DFT results

| crystal | system | functional | remark | chemisorption or physisorption energy (negative if bound) [eV] |
|---|---|---|---|---|
| H2 adsorbed on Ir(211) precovered with 1.8 CH2CHCH2 per nm² | 1.09 nm² cell | RPBE//rev-vdW-DF2 | the same calculation in rev-vdW-DF2 missed its lab check on clean surfaces; it may split as it lands | 0.02 |